Computed values

According to HSE06-D3//r²SCAN+rVV10, N2H4 on non-crystalline Al2O3 with 7.2 F per nm² (molecularly adsorbed at 0.90 per nm²) (remark: not checked against measurements; one small patch, and a learned potential made the glass; the surface is metastable, as it has a lower form) has a binding energy to the surface (negative if bound) of -1.84 eV.